{"compound": "BeCdSSe", "space_group": "Pmc21", "method": "PBEsol", "calculated Eg [eV]": 1.91}
{"compound": "PtPd2Al", "space_group": "Fmmm", "method": "PET-MAD-S 1.6 (machine-learned potential)", "ΔEf [eV per atom]": -0.69}